DFT results

trigonal Ge3Sn (P3m1), -0.5% [0001] uniaxial strain / MACE-MPA-0 (machine-learned potential) / energy relative to the unstrained cell 0.209 meV/atom / uniaxial stress, positive in tension -0.514 GPa
rhombohedral CuMg2O4Zn (R3m) / WC / density of states within about 0.2 eV of the Fermi level 0.384 states/eV per atom / spin polarisation near the Fermi level -99.73 % / largest spin moment on one atom 0.569 μB